Simulation summary

When the reaction OctSH → C8H17S* + H* (by S-H scission; OctSH = 1-octanethiol) on clean (110) surface of tungsten (1.48 nm² supercell) is calculated with r²SCAN+rVV10 (remark: crowded by its periodic images), the S–H separation at the saddle point for the bond that breaks is 1.43 angstrom, the lower bound on the imaginary frequency of the transition state is 34 cm^-1 and the ΔZPE‡ relative to the separated reactants is -0.06 eV.